VInF3 (Pm-3m) was studied in r²SCAN, where its lattice constant a equals 4.179 Å, its density equals 5.069 g/cm³ and its mean distance to the nearest neighbour equals 2.262 Å.

MnFe3Al2 intermetallic (Cmmm) (P = 6 GPa) was studied in PBEsol, where its lattice constant a equals 3.971 Å, its lattice constant b equals 11.86 Å, its lattice constant c equals 2.772 Å, its density equals 7.034 g/cm³, its mean distance to the nearest neighbour equals 2.387 Å and its shortest distance from Mn to its first shell of neighbours equals 2.359 Å.

Within r2SCAN+D3(BJ), Se (C2/c) is found to have a lattice constant a of 20.29 Å, a lattice constant b of 10.28 Å, a lattice constant c of 9.158 Å, a density of 4.462 g/cm³, a mean distance to the nearest neighbour of 2.347 Å and a β of the conventional cell of 99.91 °. Measurements on Se (hexagonal, P3121) find a density of 4.8 g/cm³ (300 K).

Tl3GaAlSb5 (Imm2) (-1.6% biaxial strain in the (010) plane) was studied in r²SCAN, where its lattice constant a equals 4.491 Å, its lattice constant b equals 4.619 Å, its lattice constant c equals 32.01 Å, its density equals 6.595 g/cm³, its mean distance to the nearest neighbour equals 2.750 Å and its shortest distance from Ga to its first shell of neighbours equals 2.677 Å.

cadmium tin copper oxide (Cd2SnCuO4) (Imm2) was studied in r2SCAN+rVV10, where its lattice constant a equals 5.595 Å, its lattice constant b equals 5.809 Å, its lattice constant c equals 7.283 Å, its density equals 6.609 g/cm³ and its mean distance to the nearest neighbour equals 2.050 Å.

Within r²SCAN, CuInSn6 intermetallic (R-3) is found to have a lattice constant a of 6.897 Å, a lattice constant c of 15.11 Å, a density of 7.128 g/cm³, a mean distance to the nearest neighbour of 2.715 Å, a shortest distance from Cu to its first shell of neighbours of 2.667 Å and a longest distance from Cu to its first shell of neighbours of 2.667 Å.

Within r²SCAN, Ta5NbMo6 intermetallic (Immm) (biaxially strained by -1.5% in the (100) plane) is found to have a lattice constant a of 4.637 Å, a lattice constant b of 6.344 Å, a lattice constant c of 13.43 Å, a density of 13.22 g/cm³, a mean distance to the nearest neighbour of 2.741 Å and a shortest distance from Mo to its first shell of neighbours of 2.739 Å.

radium oxide (RaO) (P63/mmc) was studied in r²SCAN, where its lattice constant a equals 3.923 Å, its lattice constant c equals 6.813 Å, its density equals 8.854 g/cm³ and its mean distance to the nearest neighbour equals 2.834 Å.